Simulation summary

Mg3PSb in P3m1; PBEsol; lowest zone-centre optic mode frequency (negative when imaginary) 108.7 cm-1